compound; symmetry; case; theory; remark; surface energy [J/m2]
Co₃Ga₄; R3̄m; (0001) facet, 19.2-Å-thick slab; PBEsol; -; 1.54
Nb₃V₃Pt₂; R32; (101̄0) facet, 10.1-Å-thick slab; N12; doubtful: it includes the strain energy of another functional's geometry; 2.77
Pd3Cu2; P4/mmm; (110) surface, 7.7 Å film; optB88-vdW; doubtful: it includes the strain energy of another functional's geometry; 1.79
Ag7In3; C2/m; (100) surface, 14.6 Å film; BEEF-vdW; doubtful: it includes the strain energy of another functional's geometry; 0.60
NpTe; Pm3̄m; (110) facet, 15.7-Å-thick slab; PET-OMat-S (machine-learned potential); -; 0.54
Cs₂RhF₄Cl₂; I4/mmm; (100) facet, 10.4-Å-thick slab; r²SCAN; -; 0.16
Nb₃Ag₂; I4/mmm; (110) facet, 9.5-Å-thick slab; WC; doubtful: it includes the strain energy of another functional's geometry; 1.97
Sc₂Zn; I4/mmm; (100) facet, 9.8-Å-thick slab; r²SCAN; -; 1.45
Ag3Sn; P63/mmc; (0001) surface, 9.5 Å film; PBEsol; -; 0.76
Ga₂AlNP₂; I4̄m2; (100) facet, 5.5-Å-thick slab; r²SCAN; -; 1.05
MgZrPdCu; F4̄3m; (110) facet, 11.3-Å-thick slab; EAM (force field); -; 1.39
Ni₃AgAl₄; P4/mmm; (110) facet, 10.2-Å-thick slab; LDA; doubtful: it includes the strain energy of another functional's geometry; 1.75
TeO2; Fdd2; (100) surface, 9.7 Å film; PBEsol; -; 0.68
AgCu8; R-3; (0001) surface, 6.3 Å film; BLYP; doubtful: it includes the strain energy of another functional's geometry; 1.17
Nb₅Cr₄Fe; P4/mmm; (110) facet, 4.3-Å-thick slab; HSE03; doubtful: it includes the strain energy of another functional's geometry; 1.99
TaWMo₂; P4/mmm; (110) facet, 4.5-Å-thick slab; PBEsol; -; 3.18